Relaxed structures from a DFT study of the reaction SnH4(g) → SnH3* + H* (dissociative adsorption) at the two atoms of one dimer (bare Si and bare Si) on clean Si(001)-2×1

They can include metastable forms and reference structures, such as a clean host or a free molecule. Learned potentials proposed many of the starting structures, and made any amorphous part.

A slab (H36Si112Sn), relaxed in r2SCAN+rVV10 with the first 64 atoms held:
149
Lattice="15.3748 0 0 0 15.3748 0 0 0 25" pbc="T T F"
H 1.922 0.789 6
H 5.766 0.789 6
H 9.609 0.789 6
H 13.453 0.789 6
H 1.922 3.055 6
H 5.766 3.055 6
H 9.609 3.055 6
H 13.453 3.055 6
H 1.922 4.633 6
H 5.766 4.633 6
H 9.609 4.633 6
H 13.453 4.633 6
H 1.922 6.899 6
H 5.766 6.899 6
H 9.609 6.899 6
H 13.453 6.899 6
H 1.922 8.476 6
H 5.766 8.476 6
H 9.609 8.476 6
H 13.453 8.476 6
H 1.922 10.742 6
H 5.766 10.742 6
H 9.609 10.742 6
H 13.453 10.742 6
H 1.922 12.32 6
H 5.766 12.32 6
H 9.609 12.32 6
H 13.453 12.32 6
H 1.922 14.586 6
H 5.766 14.586 6
H 9.609 14.586 6
H 13.453 14.586 6
Si 1.922 1.922 6.968
Si 5.766 1.922 6.968
Si 9.609 1.922 6.968
Si 13.453 1.922 6.968
Si 1.922 5.766 6.968
Si 5.766 5.766 6.968
Si 9.609 5.766 6.968
Si 13.453 5.766 6.968
Si 1.922 9.609 6.968
Si 5.766 9.609 6.968
Si 9.609 9.609 6.968
Si 13.453 9.609 6.968
Si 1.922 13.453 6.968
Si 5.766 13.453 6.968
Si 9.609 13.453 6.968
Si 13.453 13.453 6.968
Si 0 1.922 8.327
Si 3.844 1.922 8.327
Si 7.687 1.922 8.327
Si 11.531 1.922 8.327
Si 0 5.766 8.327
Si 3.844 5.766 8.327
Si 7.687 5.766 8.327
Si 11.531 5.766 8.327
Si 0 9.609 8.327
Si 3.844 9.609 8.327
Si 7.687 9.609 8.327
Si 11.531 9.609 8.327
Si 0 13.453 8.327
Si 3.844 13.453 8.327
Si 7.687 13.453 8.327
Si 11.531 13.453 8.327
Si 3.879 0 9.695
Si 7.651 0 9.693
Si 11.572 0 9.676
Si 15.329 0 9.676
Si 3.891 3.844 9.674
Si 7.649 3.844 9.676
Si 11.568 3.842 9.693
Si 15.336 3.843 9.692
Si 3.879 7.687 9.692
Si 7.653 7.687 9.691
Si 11.575 7.687 9.672
Si 15.328 7.687 9.673
Si 3.891 11.531 9.674
Si 7.649 11.53 9.676
Si 11.568 11.532 9.693
Si 15.337 11.532 9.692
Si 1.904 0 10.944
Si 9.622 0 10.945
Si 1.938 3.841 10.936
Si 9.598 3.845 10.947
Si 1.902 7.687 10.936
Si 9.628 7.687 10.938
Si 1.938 11.534 10.936
Si 9.598 11.529 10.947
Si 13.451 0 11.129
Si 5.77 3.844 11.126
Si 13.451 7.687 11.125
Si 5.77 11.53 11.126
Si 5.766 0 11.158
Si 13.452 3.844 11.158
Si 5.766 7.687 11.152
Si 13.452 11.531 11.158
Si 1.922 1.924 12.27
Si 9.607 1.921 12.273
Si 1.916 5.763 12.259
Si 9.611 5.767 12.265
Si 1.916 9.611 12.259
Si 9.611 9.607 12.265
Si 1.923 13.451 12.27
Si 9.607 13.453 12.272
Si 5.773 5.756 12.547
Si 13.443 5.78 12.549
Si 5.772 9.619 12.547
Si 13.443 9.595 12.549
Si 5.768 1.936 12.551
Si 13.448 1.909 12.553
Si 5.768 13.439 12.551
Si 13.448 13.465 12.552
Si 0.104 1.811 13.803
Si 11.42 1.814 13.807
Si 3.74 2.038 13.803
Si 7.791 2.036 13.808
Si 3.736 5.653 13.783
Si 7.813 5.674 13.779
Si 0.101 5.876 13.797
Si 11.418 5.896 13.809
Si 0.101 9.497 13.798
Si 11.418 9.48 13.808
Si 3.735 9.723 13.784
Si 7.813 9.7 13.779
Si 3.741 13.339 13.803
Si 7.791 13.337 13.808
Si 0.103 13.562 13.803
Si 11.42 13.562 13.807
Si 2.869 0.001 14.534
Si 8.663 0 14.54
Si 0.98 3.845 14.535
Si 10.551 3.858 14.526
Si 2.86 7.688 14.511
Si 0.98 11.528 14.535
Si 10.551 11.518 14.526
Si 8.598 7.687 14.72
Si 8.328 3.862 15.242
Si 8.327 11.511 15.242
Si 0.646 -0.001 15.254
Si 10.885 0.001 15.261
Si 3.208 3.853 15.259
Si 0.644 7.686 15.254
Si 10.936 7.688 15.324
Si 3.208 11.524 15.259
H 5.252 7.692 15.946
H 8.036 7.685 16.34
Sn 6.426 7.691 17.183
H 6.489 6.259 18.093
H 6.496 9.125 18.089

A slab (H36Si112Sn), relaxed in r2SCAN+rVV10 with the first 64 atoms held:
149
Lattice="15.3748 0 0 0 15.3748 0 0 0 25" pbc="T T F"
H 1.922 0.789 6
H 5.766 0.789 6
H 9.609 0.789 6
H 13.453 0.789 6
H 1.922 3.055 6
H 5.766 3.055 6
H 9.609 3.055 6
H 13.453 3.055 6
H 1.922 4.633 6
H 5.766 4.633 6
H 9.609 4.633 6
H 13.453 4.633 6
H 1.922 6.899 6
H 5.766 6.899 6
H 9.609 6.899 6
H 13.453 6.899 6
H 1.922 8.476 6
H 5.766 8.476 6
H 9.609 8.476 6
H 13.453 8.476 6
H 1.922 10.742 6
H 5.766 10.742 6
H 9.609 10.742 6
H 13.453 10.742 6
H 1.922 12.32 6
H 5.766 12.32 6
H 9.609 12.32 6
H 13.453 12.32 6
H 1.922 14.586 6
H 5.766 14.586 6
H 9.609 14.586 6
H 13.453 14.586 6
Si 1.922 1.922 6.968
Si 5.766 1.922 6.968
Si 9.609 1.922 6.968
Si 13.453 1.922 6.968
Si 1.922 5.766 6.968
Si 5.766 5.766 6.968
Si 9.609 5.766 6.968
Si 13.453 5.766 6.968
Si 1.922 9.609 6.968
Si 5.766 9.609 6.968
Si 9.609 9.609 6.968
Si 13.453 9.609 6.968
Si 1.922 13.453 6.968
Si 5.766 13.453 6.968
Si 9.609 13.453 6.968
Si 13.453 13.453 6.968
Si 0 1.922 8.327
Si 3.844 1.922 8.327
Si 7.687 1.922 8.327
Si 11.531 1.922 8.327
Si 0 5.766 8.327
Si 3.844 5.766 8.327
Si 7.687 5.766 8.327
Si 11.531 5.766 8.327
Si 0 9.609 8.327
Si 3.844 9.609 8.327
Si 7.687 9.609 8.327
Si 11.531 9.609 8.327
Si 0 13.453 8.327
Si 3.844 13.453 8.327
Si 7.687 13.453 8.327
Si 11.531 13.453 8.327
Si 3.879 0 9.695
Si 7.651 0 9.694
Si 11.571 0 9.677
Si 15.329 0 9.676
Si 3.891 3.844 9.674
Si 7.649 3.844 9.676
Si 11.568 3.842 9.692
Si 15.337 3.843 9.693
Si 3.879 7.687 9.692
Si 7.652 7.687 9.691
Si 11.575 7.687 9.672
Si 15.328 7.687 9.673
Si 3.891 11.531 9.674
Si 7.649 11.53 9.676
Si 11.568 11.533 9.692
Si 15.337 11.532 9.693
Si 1.903 0 10.943
Si 9.622 0 10.947
Si 1.939 3.842 10.936
Si 9.599 3.844 10.945
Si 1.902 7.688 10.937
Si 9.628 7.688 10.936
Si 1.939 11.534 10.936
Si 9.598 11.53 10.945
Si 13.45 0 11.129
Si 5.769 3.844 11.126
Si 13.451 7.687 11.125
Si 5.769 11.53 11.126
Si 5.765 0 11.159
Si 13.452 3.844 11.158
Si 5.764 7.687 11.153
Si 13.451 11.531 11.158
Si 1.922 1.924 12.269
Si 9.605 1.922 12.274
Si 1.915 5.764 12.261
Si 9.61 5.766 12.261
Si 1.915 9.612 12.261
Si 9.61 9.609 12.261
Si 1.922 13.451 12.27
Si 9.605 13.452 12.274
Si 5.772 5.755 12.548
Si 13.44 5.78 12.55
Si 5.771 9.619 12.548
Si 13.44 9.595 12.549
Si 5.767 1.936 12.551
Si 13.448 1.909 12.553
Si 5.767 13.438 12.552
Si 13.447 13.466 12.553
Si 0.104 1.81 13.803
Si 11.42 1.815 13.808
Si 3.739 2.037 13.803
Si 7.789 2.038 13.811
Si 3.736 5.652 13.789
Si 7.816 5.673 13.775
Si 0.098 5.875 13.797
Si 11.414 5.897 13.808
Si 0.099 9.498 13.797
Si 11.414 9.479 13.807
Si 3.735 9.725 13.789
Si 7.815 9.701 13.775
Si 3.739 13.337 13.804
Si 7.79 13.335 13.812
Si 0.104 13.563 13.802
Si 11.419 13.561 13.808
Si 2.867 0 14.535
Si 8.659 -0.001 14.541
Si 0.978 3.844 14.535
Si 10.548 3.858 14.525
Si 2.854 7.688 14.508
Si 0.978 11.529 14.536
Si 10.548 11.518 14.526
Si 8.588 7.687 14.725
Si 8.325 3.866 15.245
Si 8.325 11.507 15.247
Si 0.644 -0.001 15.259
Si 10.881 0.001 15.258
Si 3.207 3.851 15.263
Si 0.641 7.686 15.251
Si 10.932 7.688 15.327
Si 3.207 11.525 15.265
H 8.021 7.688 16.335
H 5.622 6.247 16.402
H 5.618 9.119 16.404
Sn 6.314 7.684 16.99
H 6.635 7.683 18.661
